[GAM] Ag4TiTe4 (I-42m), Bi substituting for Ti, 1 in 4: ΔE_sub = 1.56 eV
[LDA] FeTiO4 (I-4m2), Ru replacing Fe (Ru_Fe), 1 of 5 replaced (remark: doubtful: it includes the strain energy of another functional's geometry): ΔE_sub = 0.64 eV